Calculations on the neutral Cd self-interstitial (Cd_i) in orthorhombic ordered Cd0.75Zn0.25S0.75Se0.25 in No. 38 (32-atom simulation cell, with respect to the elemental phases) with r2SCAN yield an E_f of 2.30 eV.

With PBEsol, we obtain for the neutral Nb self-interstitial (Nb_i) in orthorhombic InNbO4 in No. 30 (24-atom simulation cell, with respect to the elemental phases) an E_f of 2.29 eV.

With PBEsol, we obtain for neutral H at an interstitial site (H_i) in monoclinic BaZrSiO5 in No. 15 (32-atom simulation cell, with respect to the elemental phases) an E_f of 2.42 eV.

Calculations on the neutral S vacancy (VS) (site 1 of 5) in rhombohedral ordered Hg0.25Zn0.75S0.625Se0.375 in No. 160 (48-atom simulation cell, with respect to the elemental phases) with PET-OMAD-S+D3(BJ) (machine-learned potential) yield an E_f of 0.73 eV.

With r2SCAN, we obtain for the neutral Sr vacancy (Vac_Sr) (site 1 of 2) in orthorhombic Sr3VN3 in No. 63 (28-atom simulation cell, with respect to the elemental phases) an E_f of 2.32 eV.

With r2SCAN, we obtain for a neutral Te-on-Se antisite (site 1 of 3) in Cd4Hg2Se3Te3 in P3m1 (36-atom cell, from the pure elements) an E_f of 0.27 eV.

Calculations on the neutral Cs vacancy (VCs) in tetragonal Cs2NbSBr5 in No. 107 (36-atom simulation cell, with respect to the elemental phases) with r²SCAN+D3(BJ)-ATM yield an E_f of 5.39 eV.

With MACE-MPA-0+D3(BJ) (machine-learned potential), we obtain for a neutral In vacancy (next to 4 P) in In2Ga6P7As in Cm (32-atom cell, from the pure elements) an E_f of 2.50 eV.

Calculations on a neutral Ga-on-In antisite (site 4 of 7) in In7GaP7Sb in Cm (32-atom cell, from the pure elements) with r2SCAN yield an E_f of -0.35 eV.

With r2SCAN, we obtain for a neutral As antisite on the Rh site (AsRh) in tetragonal LaRhNiSnAs in No. 129 (30-atom simulation cell, with respect to the elemental phases) an E_f of 0.94 eV.

Calculations on a neutral Zn antisite on the Sn site (ZnSn) in rhombohedral ordered Cd0.5Zn1.5SnO4 in No. 166 (28-atom simulation cell, with respect to the elemental phases) with SevenNet-l3i5 (machine-learned potential) yield an E_f of 3.06 eV.

Calculations on neutral H at an interstitial site (H_i) in monoclinic Pd2InF8 in No. 12 (33-atom simulation cell, with respect to the elemental phases) with PBEsol yield an E_f of -0.76 eV.

With PBEsol, we obtain for the neutral In vacancy (VIn) (site 3 of 4) in monoclinic In2GaP3 in No. 8 (36-atom simulation cell, with respect to the elemental phases) (remark: doubtful) an E_f of 3.77 eV.

Calculations on the neutral Ge vacancy (VGe) (6-fold site) in rhombohedral Pt2NiGe4 in No. 166 (28-atom simulation cell, with respect to the elemental phases) with HSE06 (remark: doubtful: it includes the strain energy of another functional's geometry) yield an E_f of 1.83 eV.

With r²SCAN+D3(BJ)-ATM, we obtain for a neutral Ti antisite on the Te site (TiTe) (site 3 of 3) in trigonal TiPt2Se3Te3 in No. 156 (36-atom simulation cell, with respect to the elemental phases) (remark: doubtful: it includes the strain energy of another functional's geometry) an E_f of 0.04 eV.

With r2SCAN, we obtain for a neutral Si antisite on the Se site (SiSe) (site 1 of 2) in monoclinic La6SiP2Se3 in No. 12 (36-atom simulation cell, with respect to the elemental phases) an E_f of 3.32 eV.